We ran DFT (r2SCAN) on rhombohedral Ti₂Be₃Ga [#166] and found that its G is 120 GPa and its Young's modulus of elasticity is 276 GPa. We ran r²SCAN+U on monoclinic Mg₂Mn₃O₈ [#12] and found that its volume per atom is 10.1 Å^3/atom. We ran r²SCAN+U on trigonal Al₂MoF₉ [#164] and found that its volume per atom is 13.4 Å^3/atom. We ran derived from VASP (r²SCAN) and from the RPA on formation and cohesion (on r²SCAN's orbitals) on orthorhombic NaRhPb₂ [#63] and found that its abs(ΔEf(RPA) − ΔEf(DFT)) is 0.052 eV atom⁻¹. When Li2SiO3 [Cmc21] is calculated with DFT (r2SCAN), the compression modulus is 82 GPa. When orthorhombic BaAl₂Te₂Se₂ [#66] is calculated with DFT (r2SCAN), the volume per atom is 33.0 Å^3/atom. When triclinic K₂Cu₃Ge₅O₁₄ [#2] is calculated with r²SCAN+U, the heat of formation is -1.69 eV atom⁻¹. We ran the RPA on the bulk modulus (on r²SCAN's orbitals) on orthorhombic Zr₃AlO [#63] and found that its B0 (RPA) is 147 GPa.